DFT results

crystal  system  method  remark  result
a-HfO2 (6.7 OH/nm²)  C atom (bonded to 3 H and N; one of 6 alike) of intact adsorbed Al(NMe2)3, surface coverage 0.84 nm⁻²  r²SCAN ΔSCF on r²SCAN+rVV10 geometries  not checked against measurements; one small patch, and a learned potential made the glass; at best metastable, as a reacted form is lower  C 1s BE shift referenced to C with 3 H and one N as bonded neighbours in Al(NMe2)3 vapour -1.08 eV; initial-state part of the C 1s shift (relative to C bonded to 3 H and N in gaseous Al(NMe2)3) 0.15 eV; final-state (screening) part of the C 1s shift (relative to C bonded to 3 H and N in gaseous Al(NMe2)3) -1.23 eV
low-cristobalite SiO2 (101) facet terminated by single silanols at 4.9/nm²  C atom (in C2H6OSSb; bonded to 2 H, O and C) of the adsorbed product of the step O-Sb(OEt)2* + H2S → O-Sb(OEt)(SH)* + EtOH (earlier: Sb(OEt)3 binds at O-H and loses OEt as EtOH), surface coverage 0.61 nm⁻²  HSE06 ΔSCF on r²SCAN+rVV10 geometries  not checked against measurements; the product may have lower forms; less sure, as electrons probably drifted into a level that the hole pulls down  core-level C 1s binding-energy shift (relative to C bonded to 2 H, O and C in gaseous Sb(OEt)3) 0.22 eV
chlorinated α-Al2O3(0001) surface with 5.1 nm⁻² terminal Cl and 5.1 nm⁻² bridging OH  C atom (in C4H10AlO; bonded to 3 H and C; 1.4 Å above the adsorbate-free surface's top heavy atom) of the adsorbed product of the step O-H* + AlMe2(OiPr) → O-AlMe(OiPr)* + CH4, surface coverage 0.73 nm⁻²  r²SCAN ΔSCF on r²SCAN+rVV10 geometries  not checked against measurements; the product may have lower forms  chemical shift of the C 1s binding energy against C with 3 H and one C as neighbours in the free AlMe2(OiPr) molecule 0.53 eV; initial-state part of the C 1s shift (relative to C bonded to 3 H and C in gaseous AlMe2(OiPr)) 1.46 eV; C 1s final-state (relaxation) shift relative to C bonded to 3 H and C in gas-phase DMAI -0.93 eV
clean Si(100)-p(2×2) with buckled dimers  C atom (in C2H6N; bonded to 3 H and N; one of 2 alike) of reacted Ta(NMe2)5 (split into C6H18N3Ta (on Si) and 2 × C2H6N (on Si)), surface coverage 0.85 nm⁻²  HSE06 ΔSCF on r²SCAN+rVV10 geometries  not checked against measurements; other products may be lower  C 1s core-level shift vs. C bonded to 3 H and N in gas-phase Ta(NMe2)5 -0.28 eV
nitrided SiO2 on the polar faces of 4H-SiC  C atom (bonded to 3 Si at 1.80 to 1.85 Å; 1.6 Å from the defect's centre; 0.9 Å into the 4H-SiC from the interface at the C face (000-1) of 4H-SiC) at interstitial H (charge -1; 0.5 Å into the amorphous SiO2 from the interface at the C face (000-1) of 4H-SiC) in a stack  HSE06 ΔSCF  atoms' shifts narrowly missed their lab check; one small model of the interface; its carriers may lie in a trap of the stack's own; the H stays a proton, with its electrons on the stack's own atoms  C 1s core-level shift relative to the same atom in the defect-free structure -3.79 eV
beta-Si3N4  C_Si-Ti_Si associate, charge 0, atom: C with 4 N at 1.47 to 1.55 Å, part of the defect  r²SCAN ΔSCF  such values missed their lab check  C 1s core-level binding energy shift relative to substitutional C on the Si site in charge state 0 -0.15 eV; C 1s BE shift due to initial-state effects, relative to the C-on-Si defect at q = 0 -0.17 eV; C 1s XPS shift due to final-state effects (referenced to carbon substituting for silicon in the 0 charge state) 0.02 eV